Computed values

potassium metatitanate (space group #33)
functional: r²SCAN+rVV10
d_h: 2.0 pC/N
minimum principal strain per unit electric field along the polar axis: -4.9 pC/N
highest piezoelectric charge constant in shear: 11.9 pC/N
largest squared coupling factor of the thickness-shear mode: 4.1 %